Simulation summary

Q: What does DFT (r2SCAN) give for a thin film exposing the (010) face of NbPd$_{2}$ (~10 Å thick)?
A: The work function is 4.4 eV.

Task: estimate the DFT (r2SCAN) result for W substituting for Ta (next to 8 Ta) in Ta8Pt in Fmmm (1 in 32).
Answer: density of states within about 0.4 eV of the Fermi level 0.818 states/eV per atom

Q: What does hybrid DFT (HSE06) give for BaYNO in Pca21?
A: The volume is 21 Å³ per atom.

Q: What does PBEsol+DMFT give for a neutral Sn self-interstitial ($\mathrm{Sn_{i}}$) in Ti$_{6}$Sn$_{2}$O in P-3m1 (supercell of 27 atoms)?
A: The largest lasting moment of a d shell in the paramagnet is 0.229 μB and the largest instantaneous moment of a d shell is 1.697 μB.

Task: estimate the hybrid DFT (HSE06) result for the (001) facet of KAuS$_{3}$ in C2/c (10.3 Å slab).
Answer: theoretical smallest direct gap 3.186 eV

Task: estimate the DFT-PBEsol result for the (110) surface of Pd4NiIn5 in P4/mmm (9.0 Å film).
Answer: surface energy 1.0 J/m²

Q: What does r2SCAN+rVV10 give for a neutral Cr self-interstitial ($\mathrm{Cr_{i}}$) in CrSnO$_{2}$ in P6$_{3}$/mmc (supercell of 32 atoms)?
A: The density of states within about 0.4 eV of the Fermi level is 0.158 states/eV per atom, the spin polarisation near the Fermi level is 16.38 %, the net spin moment of the cell is 27.3 μB and the largest spin moment on one atom is 2.905 μB.

Q: What does HSE06+D3(BJ) give for a two-dimensional crystal of NbMo$_{2}$SSe$_{5}$ in Cm (2-layer slab) (remark: doubtful)?
A: The work function is 5.7 eV.

Q: What does hybrid DFT (HSE06) give for a neutral vacant Al site (VAl) (14-fold site) in LuFe$_{4}$Al$_{8}$ in I4/mmm (supercell of 26 atoms) (remark: doubtful)?
A: The net spin moment of the cell is 18.92 μB.

Q: What does hybrid DFT (HSE06) give for Li incorporated on the Sn sublattice (LiSn) in paolovite (Pd$_{2}$Sn) (site fraction 1/8)?
A: The density of states within about 0.4 eV of the Fermi level is 0.236 states/eV per atom.

Task: estimate the DFT (LDA) result for the (110) facet of La$_{4}$AgIn in P4/mmm (11.1 Å slab) (remark: doubtful: it includes the strain energy of another functional's geometry).
Answer: surface energy 0.8 J/m²

Task: estimate the DFT (r2SCAN) result for ZnSnPSb in Cc.
Answer: lattice constant a 8.466 Å, lattice constant b 8.469 Å, lattice constant c 7.298 Å and β of the conventional cell 125.3 °

Task: estimate the AM05 result for the (110) facet of rutile magnesium difluoride (13.1 Å slab).
Answer: electron affinity 2.8 eV

Q: What does DFT (r2SCAN) give for As substituting for Ge (site 1 of 2) in Ni2Ge in P-62m (1 in 9)?
A: The substitution energy is 0.0 eV.

Task: estimate the hybrid DFT (HSE06) result for a neutral vacant Pd site (VPd) in Pt$_{3}$Pd$_{3}$GeSi$_{2}$ in P3 (supercell of 27 atoms).
Answer: density of states within about 0.4 eV of the Fermi level 0.164 states/eV per atom

Q: What does hybrid DFT (HSE06) give for MnPt$_{4}$Zn$_{3}$ in Pmmm?
A: The theoretical band gap is 0.0 eV.

Q: What does BEEF-vdW give for Au incorporated on the Pt sublattice (AuPt) in L12 PtNi$_{3}$ (site fraction 1/8) (remark: doubtful: it includes the strain energy of another functional's geometry)?
A: The substitution energy is 0.6 eV.

Q: What does DFT (r2SCAN) give for S substituting for N (site 3 of 3) in α-P3N5 in C2/c (1 in 30)?
A: The theoretical widest gap near the Fermi level is 1.695 eV and the theoretical gap between filled and empty levels is 0.750 eV.
Experiment gives P3N5 (amorphous) an optical gap of 5.1 eV (film, approximate value).

Q: What does r2SCAN+D3(BJ) give for a neutral In vacancy in InGa3S4 in R3m (32-atom cell) (remark: doubtful: the moment doesn't fit the electron count, so bands are partly filled on this k-mesh)?
A: The net spin moment of the cell is 0.778 μB and the largest spin moment on one atom is 0.218 μB.

Task: estimate the PBEsol+DMFT result for L12 MnNi$_{3}$.
Answer: largest lasting moment of a d shell in the paramagnet 3.448 μB and largest instantaneous moment of a d shell 3.627 μB

Q: What does DFT (LDA) give for the (10-10) facet of ZrNi$_{2}$Si in P6$_{3}$/mmc (10.2 Å slab) (remark: doubtful: it includes the strain energy of another functional's geometry)?
A: The surface energy is 3.0 J/m².

Task: estimate the r2SCAN+SOC result for a neutral vacant Ca site (VCa) in CaPt$_{3}$B in Pm (30-atom supercell, elemental reference states) (remark: doubtful: it includes the strain energy of another functional's geometry).
Answer: defect formation energy 3.4 eV

Task: estimate the DFT (r2SCAN) result for the (10-10) surface of Pd3Cu in P63/mmc (9.3 Å film) (remark: doubtful).
Answer: density of states within about 0.2 eV of the Fermi level 1.202 states/eV per atom

Q: What does hybrid DFT (HSE06) give for Sb incorporated on the Si sublattice (SbSi) (site 4 of 4) in Ti$_{4}$RuNi$_{3}$Si$_{4}$ in Pm (site fraction 1/8)?
A: The density of states within about 0.4 eV of the Fermi level is 0.428 states/eV per atom.

Q: What does DFT (r2SCAN) give for a neutral vacant P site (VP) (site 1 of 2) in Sc$_{4}$P$_{3}$Te in P6$_{3}$/mmc (supercell of 48 atoms)?
A: The mean outward shift of the defect site's first shell of neighbours is 0.105 Å and the largest shift of a host atom is 0.105 Å.

Task: estimate the r2SCAN+SOC result for a neutral Pt vacancy (site 3 of 4) in YZr2Pt9 in P4/mmm (24-atom cell, from the pure elements).
Answer: defect formation energy 2.3 eV

Task: estimate the DFT (r2SCAN) result for a neutral vacant Zr site (VZr) in ZrNb$_{2}$Al in P4/mmm (supercell of 32 atoms).
Answer: mean outward shift of the defect site's first shell of neighbours -0.065 Å and largest shift of a host atom 0.168 Å

Q: What does hybrid DFT (HSE06) give for the (001) facet of RhSbS in P2$_{1}$3 (12.0 Å slab)?
A: The ionization potential is 5.3 eV.

Task: estimate the rVV10 result for a two-dimensional crystal of ordered SnS$_{0.25}$Se$_{1.75}$ in Cm (2-layer slab).
Answer: cleavage energy 0.4 J/m²

Task: estimate the r2SCAN+rVV10 result for a two-dimensional crystal of Cu$_{2}$CrS$_{4}$ in P-42m (1 monolayer).
Answer: cleavage energy 0.3 J/m²

Task: estimate the DFT-PBEsol result for La$_{5}$Pb$_{3}$C in P6$_{3}$/mcm.
Answer: density of states within about 0.4 eV of the Fermi level 0.921 states/eV per atom

Q: What does DFT-PBEsol give for SrCu$_{2}$Si$_{2}$ in I4/mmm?
A: The density of states within about 0.4 eV of the Fermi level is 0.333 states/eV per atom.